First-principles data

## Al2GaPAs2(010) slab (Imm2, orthorhombic), 5.9 Å film
HSE06@PBE results
E_vac − E_CBM: 4.62 eV

## Ti2HgCl4 (P-1), S substituting for Cl (site 2 of 2), 1 in 16
N12 results
remark: doubtful: it includes the strain energy of another functional's geometry
substitutional energy: 0.87 eV

## MoReSn2S8 (P1, triclinic), point defect Ge_Sn (site 1 of 2), 1 in 6
r²SCAN+rVV10 results
lattice parameter along the a axis: 3.306 Å
b: 6.188 Å
cell parameter along the c axis: 12.33 Å
volume change per atom: -0.992 %

## ordered Hg0.375Zn0.625S0.625Se0.375 (P3m1, trigonal), neutral point defect V_Se (next to 4 Zn), 48-atom cell
r²SCAN+D4 results
calculated maximum gap around the Fermi energy: 0.399 eV
calculated energy separation between the highest filled and lowest empty states: 0.399 eV

## LuScMn4C4 (F222)
r2SCAN results
ΔEf: -0.27 eV per atom

## TiCuB (Cmcm), (001) surface, 4.5 Å film
PBEsol results
density of electronic states g(E) within roughly 0.2 eV on either side of the Fermi level: 0.611 states/eV per atom

## ZnAlNO (Pmc2_1, orthorhombic), point defect Cl_O, 1 in 8
AM05 results
remark: doubtful: it includes the strain energy of another functional's geometry
substitutional energy: 5.06 eV

## SrInP (P4/nmm)
TM results
density of electronic states g(E) within roughly 0.2 eV on either side of the Fermi level: 0.239 states/eV per atom

## ordered Hg0.25Zn0.75Se0.25Te0.75 (R3m, rhombohedral)
r2SCAN results
ΔEf: -0.49 eV per atom

## Y2Sc5N7 (C2/m, monoclinic)
PBEsol results
bulk modulus K: 195 GPa

## Ru5Si3 (P63/mcm), neutral Ru vacancy (14-fold site), 32-atom cell, Ru-rich
PBEsol results
formation enthalpy: 0.15 eV

## CdZn4Te5 (Cm), neutral Te vacancy (site 2 of 5), 30-atom cell
evGW0@r²SCAN results
calculated maximum gap around the Fermi energy: 2.662 eV
calculated energy separation between the highest filled and lowest empty states: 2.662 eV

## Ti3Ta2NbRu6 (P4mm, tetragonal), point defect Mo_Ta (site 2 of 2), 1 in 4
r2SCAN results
density of electronic states g(E) within roughly 0.4 eV on either side of the Fermi level: 0.762 states/eV per atom

## Sc6ZnAl5 (Cmmm), (010) surface, 7.1 Å film
r²SCAN+D3(BJ) results
density of electronic states g(E) within roughly 0.2 eV on either side of the Fermi level: 0.859 states/eV per atom

## FePd6Au5 (Cmmm, orthorhombic)
r2SCAN results
longitudinal acoustic velocity (polycrystalline average): 3.868 km s⁻¹
aggregate shear-wave velocity VS: 1.619 km s⁻¹
Debye temperature from elastic constants: 217.2 K

## Sc5Ru4Pt(101) slab (P4/mmm, tetragonal), 12.5 Å film
PBEsol results
density of electronic states g(E) within roughly 0.2 eV on either side of the Fermi level: 0.761 states/eV per atom